formula & symmetry & case & theory & computed band gap [eV] \\
\hline
GaSiO3 & No. 162 & +0.75% [0001]/[11-20] shear strain & BEEF-vdW & 3.55 \\
WAl3 & No. 221 & - & HISS+SOC & 0.00 \\
ordered Sr0.5Ca0.5PbTe0.5S1.5 & No. 6 & - & HSE06 & 2.24 \\
ZnSiO3 & Pm-3m & - & HSE06 & 1.51 \\